DD-PBE0 on HSE06 geometries gives a vacancy–N defect pair (V<sub>Mg</sub>–N<sub>O</sub>) in MgO (charge 0, spin 1/2, about Cs symmetry, nucleus: Mg with 5 O at 2.03 to 2.16 Å and 1 N at 2.21 Å, 2.21 Å from the atom with the most spin, mean of 2 alike) (remark: this charge is never the stable one) a magnesium-25 quadrupole coupling constant eQV_zz/h of 3.08 MHz and a Voronoi spin population of the atom of -0.002 electrons.
DD-PBE0 on HSE06 geometries predicts that a Mg–Al defect pair (Mg<sub>In</sub>–Al<sub>In</sub>) in bixbyite In<sub>2</sub>O<sub>3</sub> (charge 0, spin 1/2, on the In site with 6 O at a mean 2.18 Å and the In site with 6 O at a mean 2.19 Å, about C1 symmetry, nucleus: Mg with 5 O at 2.01 to 2.28 Å, part of the defect, 2.6 Å from the atom with the most spin) (remark: a lower, rearranged state exists) has a magnesium-25 quadrupole coupling constant eQV_zz/h of -8.35 MHz and a Voronoi spin population of the atom of -0.004 electrons.